Compound  Space group  Method  Longitudinal sound velocity vl (polycrystalline) [km s⁻¹]  Transverse sound velocity vt of the polycrystalline aggregate [km s⁻¹]  Debye temperature (elastic) [K]  experimental value
Mn₄FeRu₃Ni₄In₄  No. 215  MACE-MPA-0 (machine-learned potential)  4.670  2.199  300.9  -
rock-salt silver chloride  -  SevenNet-0 (machine-learned potential)  2.817  0.652  78.97  longitudinal speed of sound 3.132 km/s (rock salt, 293 K, Hill average of single-crystal constants, ultrasonic pulse), transverse speed of sound 1.194 km/s (rock salt, 293 K, Hill average of single-crystal constants, ultrasonic pulse), Debye temperature 183 K (298 K, calorimetric, fitted to room-temperature data)
TaAgCu4  F-43m  SevenNet-l3i5 (machine-learned potential)  4.429  1.933  272.2  -
HfAgZn₂  No. 225  PET-OMat-S (machine-learned potential)  3.894  1.921  250.6  -